DFT results

Task: estimate the PET-OMat-S (machine-learned potential) result for Zr₂TiHfO₈ [I-42m, tetragonal] (+0.75% biaxial strain in the (001) plane).
Answer: strain energy per atom 1.841 meV per atom and mean in-plane normal stress in the tension-positive convention 3.462 GPa